Simulation summary

According to PBE0-D3(BJ)/SMD//B3LYP-D4, the aqueous cleavage of the Si-O bond of Si(OSiH3)(OH)2-OSiH3 (a cluster model of SiO2) by H3PO4 (no further explicit waters, etchant at 1 mol/L, associative path) (remark: this method missed its lab check) has a Gibbs energy of activation at 25 °C taken as the largest increase from the reactants or any preceding minimum of 75.0 kJ/mol and a log10(k_Eyring/s⁻¹) per bond at 25 °C with 1 mol/L etchant of -0.4.

At the DLPNO-CCSD(T)/CBS//B3LYP-D4 plus ωB97M-V/SMD solvation level, cleavage of the Si-Si linkage in the Si cluster model SiH₃-SiH₃ by aqueous F⁻ (2 further explicit waters, etchant at 1 mol/L, associative path) (remark: this method missed its lab check; rough, as its top isn't a saddle) shows a Gibbs energy of activation at 25 °C taken as the largest increase from the reactants or any preceding minimum of 75.7 kJ/mol and a log10(k_Eyring/s⁻¹) per bond at 25 °C with 1 mol/L etchant of -0.5.